Formula & System & Theory & Remark & d$_{TS}$(Ru-C), breaking bond [Å] & Magnitude of the imaginary vibrational wavenumber at the saddle point, slab kept rigid [cm⁻¹] & q$_{Bader}$(ads) at the TS [e] & ΔZPE‡ (forward) [eV] \\
\hline
reaction Ru(tmm)* → Ru* + tmm* on Ru(10-11) & tmm: trimethylenemethane & rev-vdW-DF2 & an earlier saddle may be higher & 2.90 & 43 & -0.52 & 0.00 \\